First-principles data

- 4H-SiC (P63mc), Ga on C's site, 4H polytype, hexagonal (h) C site, charge -1, no free-carrier scattering, 1e20 defects/cm³, averaged over directions: PBEsol (partly with r2SCAN force constants) + T-matrix and Boltzmann transport (remark: the same calculation in r2SCAN missed its lab check on dopants that give free carriers; the defect's scattering is probably a little low) phonon thermal conductivity k_ph at 300 K for a Casimir length of 20 nm 23.2 W/mK, phonon thermal conductivity k_ph at 300 K for a Casimir length of 100 nm 47.0 W/mK, phonon thermal conductivity k_ph at 300 K for a Casimir length of 1000 nm 78.6 W/mK